Computed values

## transition state of the gas-phase abstraction Sc(Me-amd)Cp2 + OH → Sc(CH3NC(CH2)NCH3)Cp2 + H2O, doublet path; Me-amd: N,N'-dimethylacetamidinate
ωB97X-D3(BJ) results
interatomic distance R(C-H) of the cleaving bond: 1.21 Å
Mayer bond order for the C-H bond being cleaved: 0.69
forming O–H bond length: 1.34 Å
Mayer bond order (MBO) of the O–H bond being formed: 0.34

## reactant complex of the gas-phase abstraction Ru(cod)(CO)3 + H → Ru(cyclo[CH2CH2CHCHCH2CHCHCH])(CO)3 + H2, doublet; cod: 1,5-cyclooctadiene
ωB97X-D3(BJ) results
C–H distance (bond broken in the reaction): 1.10 Å
Mayer bond order of the reaction's scissile C–H bond: 0.94
hydrogen–hydrogen distance for the bond formed by the reaction: 2.45 Å
Mayer bond index for the H-H bond formed by the reaction: 0.00

## Sn(CH₃)₄···O pre-reaction complex for gas-phase abstraction leading to Sn(CH₂)(CH₃)₃ + OH, 2S+1 = 3
ωB97X-D3(BJ) results
C–H distance (bond broken in the reaction): 1.10 Å
Mayer bond order of the reaction's scissile C–H bond: 0.95
oxygen–hydrogen distance for the bond that the reaction forms: 2.56 Å
Mayer bond order of the new O–H bond made by the reaction: 0.00

## the gas-phase abstraction Zn(C2H5)2 + CH3 → Zn(C2H4)(C2H5) + CH4
ωB97X-D3(BJ) results
internuclear separation of the reacting C–H bond in the first reactant: 1.10 Å
Mayer bond order of the first reactant's reacting carbon–hydrogen bond: 0.98
Hirshfeld charge of Zn in the first reactant: 0.48 e
first-reactant Hirshfeld net charge on the reacting C: -0.14 e

## reactant complex of the gas-phase abstraction Cu(P(CH3)3)(acac) + CH3 → Cu(P(CH2)(CH3)2)(acac) + CH4, doublet; acac: acetylacetonate
ωB97X-D3(BJ) results
C–H distance (bond broken in the reaction): 1.10 Å
Mayer bond order of the reaction's scissile C–H bond: 0.93
carbon–hydrogen distance for the bond that the reaction forms: 2.96 Å
Mayer bond order of the new C–H bond made by the reaction: 0.00

## entrance-channel complex of the gas-phase Ga(C₂H₅)₃ + CH₃ → Ga(CH₃CH)(C₂H₅)₂ + CH₄ abstraction, spin-1/2 state
ωB97X-D3(BJ) results
C–H distance (bond broken in the reaction): 1.10 Å
Mayer bond order of the reaction's scissile C–H bond: 0.92
carbon–hydrogen distance for the bond that the reaction forms: 3.33 Å
Mayer bond order of the new C–H bond made by the reaction: 0.00

## product complex of the gas-phase abstraction Co(tmeda)Cl2 + OH → Co(CH3N(CH3)CH2CHN(CH3)CH3)Cl2 + H2O, triplet; tmeda: tetramethylethylenediamine
ωB97X-D3(BJ) results
remark: spin-contaminated
C–H distance (bond broken in the reaction): 4.71 Å
Mayer bond order of the reaction's scissile C–H bond: 0.00
oxygen–hydrogen distance for the bond that the reaction forms: 0.97 Å
Mayer bond order of the new O–H bond made by the reaction: 0.95

## formation of Ta(CH₃O)₄(HCHO) and CH₄ from Ta(CH₃O)₅ and CH₃ via gas-phase abstraction
ωB97X-D3(BJ) results
internuclear separation of the reacting C–H bond in the first reactant: 1.10 Å
Mayer bond order of the first reactant's reacting carbon–hydrogen bond: 0.96
Hirshfeld charge of Ta in the first reactant: 0.87 e
first-reactant Hirshfeld net charge on the reacting C: -0.03 e

## formation of W(CH₂)(CH₃)₅ and OH from W(CH₃)₆ and a free O atom via gas-phase abstraction
ωB97X-D3(BJ) results
internuclear separation of the reacting C–H bond in the first reactant: 1.10 Å
Mayer bond order of the first reactant's reacting carbon–hydrogen bond: 0.94
Hirshfeld charge of W in the first reactant: 0.64 e
first-reactant Hirshfeld net charge on the reacting C: -0.24 e

## gas-phase abstraction Ir(EtCp)(CO)2 + H → Ir(cyclo[C(CH2CH2)CHCHCHCH])(CO)2 + H2
ωB97X-D3(BJ) results
internuclear separation of the reacting C–H bond in the first reactant: 1.10 Å
Mayer bond order of the first reactant's reacting carbon–hydrogen bond: 0.97
Hirshfeld charge of Ir in the first reactant: 0.04 e
first-reactant Hirshfeld net charge on the reacting C: -0.12 e

## the transition state of the gas-phase abstraction Ir(EtCp)(CO)2 + CH3 → Ir(cyclo[C(CHCH3)CHCHCHCH])(CO)2 + CH4, doublet path
ωB97X-D3(BJ) results
interatomic distance R(C-H) of the cleaving bond: 1.28 Å
Mayer bond order for the C-H bond being cleaved: 0.55
forming C–H bond length: 1.42 Å
Mayer bond order (MBO) of the C–H bond being formed: 0.49

## exit-channel complex of the gas-phase Al(C₂H₅)₃ + NH₂ → Al(C₂H₄)(C₂H₅)₂ + NH₃ abstraction, spin-1/2 state
ωB97X-D3(BJ) results
C–H distance (bond broken in the reaction): 2.49 Å
Mayer bond order of the reaction's scissile C–H bond: 0.08
nitrogen–hydrogen distance for the bond that the reaction forms: 1.02 Å
Mayer bond order of the new N–H bond made by the reaction: 0.93

## transition state of the gas-phase abstraction Ni(acac)2 + NH2 → Ni(CH3C(O)CHC(CH2)O)(acac) + NH3, quartet path; acac: acetylacetonate
ωB97X-D3(BJ) results
interatomic distance R(C-H) of the cleaving bond: 1.30 Å
Mayer bond order for the C-H bond being cleaved: 0.58
forming N–H bond length: 1.31 Å
Mayer bond order (MBO) of the N–H bond being formed: 0.48

## transition state of the gas-phase abstraction Rh(C2H4)2(acac) + O → Rh(CH3C(O)CHC(CH2)O)(C2H4)2 + OH, triplet path; acac: acetylacetonate
ωB97X-D3(BJ) results
interatomic distance R(C-H) of the cleaving bond: 1.27 Å
Mayer bond order for the C-H bond being cleaved: 0.59
forming O–H bond length: 1.25 Å
Mayer bond order (MBO) of the O–H bond being formed: 0.46

## transition state of the gas-phase abstraction Si(CH3)3(N(CH3)2) + NH2 → Si(CH2)(CH3)2(N(CH3)2) + NH3, on the S = 1/2 spin surface
ωB97X-D3(BJ) results
interatomic distance R(C-H) of the cleaving bond: 1.29 Å
Mayer bond order for the C-H bond being cleaved: 0.57
forming N–H bond length: 1.31 Å
Mayer bond order (MBO) of the N–H bond being formed: 0.51

## reactant complex of the gas-phase abstraction Ru(MeCp)2 + OH → Ru(cyclo[C(CH2)CHCHCHCH])(MeCp) + H2O, spin-1/2 state
ωB97X-D3(BJ) results
C–H distance (bond broken in the reaction): 1.10 Å
Mayer bond order of the reaction's scissile C–H bond: 0.95
oxygen–hydrogen distance for the bond that the reaction forms: 2.65 Å
Mayer bond order of the new O–H bond made by the reaction: 0.02